Computed values

compound; symmetry; experimental value; theory; remark; result
Au2BaGe; #122; -; r2SCAN+rVV10; -; mean atomic volume 27.6 Å^3/atom
Fe2Ni2BaN4; #3; -; r2SCAN; -; "maximum local moment m_max 3.07 Bohr magnetons; volume magnetization μ_0M 0.33 T; spin polarization ratio at the Fermi energy (absolute value) 50 %"
RuTiO4; #9; -; r2SCAN+U; -; "maximum altermagnetic splitting ΔE_max 0.30 eV; avg. altermagnetic splitting ΔE_avg 0.052 eV; stabilization energy of the best altermagnetic state over the best non-altermagnetic state 10.9 meV per magnetic atom"
tantalum pentoxide; #141; Ta2O5 (phase not stated): band gap 3.9 eV; HSE06; -; calculated electronic band gap 3.80 eV
KHf2V3O12; R-3c; -; HSE06; -; calculated smallest direct gap 4.67 eV
Pb4Sr12Po3Te13; #229; -; r2SCAN+rVV10; -; calculated electronic band gap 1.62 eV
Al3MnCa2(110); #5; -; r2SCAN; -; surface energy γ 1.04 J m⁻²
Ti2AsF; #166; -; r2SCAN+U; -; net magnetic moment μ 0.00 μ_B/atom
CsAsTe(211); #82; -; r2SCAN+rVV10; perhaps lowered by a distortion; surface energy γ 0.20 J m⁻²
LiBe3O2(BO3); P21; -; r2SCAN; -; "G 109 GPa; Young's modulus (Y) 265 GPa"
CuMn2Te2; P4mm; -; r2SCAN; -; "G 21 GPa; Young's modulus (Y) 55 GPa"
LaIn3O6; Ia-3; -; r2SCAN; -; calculated electronic band gap 1.84 eV
Au4PCl; #2; -; r2SCAN+rVV10; -; E_f -0.17 eV atom⁻¹
AlGa2B3; #2; -; r2SCAN; -; "density ρ 4.34 g/cm³; energy above the convex hull of competing phases 96 meV per atom; E_coh 4.58 eV atom⁻¹; total DOS at the Fermi energy 0.19 per eV per atom"
Zr3O; #162; -; r2SCAN; -; compression modulus 141 GPa
Al8Fe4Th; #139; -; r2SCAN; -; E_f -0.35 eV atom⁻¹
AuSbO; #54; -; r2SCAN+rVV10; -; mean atomic volume 21.8 Å^3/atom
TiMoPt2; Pmmn; -; r2SCAN; -; "density ρ 14.51 g/cm³; energy above the convex hull of competing phases 106 meV per atom; E_coh 6.05 eV atom⁻¹; total DOS at the Fermi energy 0.48 per eV per atom"
barium monoferrite; #9; -; r2SCAN+U; -; E_f -2.03 eV atom⁻¹
Al4W2Si(11-1); #10; -; r2SCAN; -; surface energy γ 2.11 J m⁻²
SnZr2MgO6; #193; -; r2SCAN+rVV10; -; E_f -2.87 eV atom⁻¹
Co2NiAl4; P4/mmm; -; r2SCAN; not an altermagnet; "degree of spin polarisation of a current flowing in the best direction 0.00 %; maximum altermagnetic splitting ΔE_max 0.00 eV; avg. altermagnetic splitting ΔE_avg 0.000 eV"
Mo2MnRu3Zn2; Pn-3m; -; r2SCAN; -; E_f -0.07 eV atom⁻¹
NiMn2As2; #115; -; r2SCAN; -; mean atomic volume 15.8 Å^3/atom